HSE06 gives substitutional C on the O site in HfO2 (#29) (charge +3, spin 1/2, on the O site with 4 Hf at a mean 2.18 Å, about C1 symmetry, nucleus: Hf with 7 O at 2.02 to 2.28 Å, 3.21 Å from the atom with the most spin) (remark: the electron may be partly the host's own; the isotropic part lacks core polarization) a ¹⁷⁷Hf A-tensor eigenvalue of smallest magnitude of 27.9 MHz, a ¹⁷⁷Hf HFC principal value A_ii (second largest in magnitude) of 28.4 MHz and a largest-magnitude principal value of the ¹⁷⁷Hf hyperfine tensor of 33.8 MHz.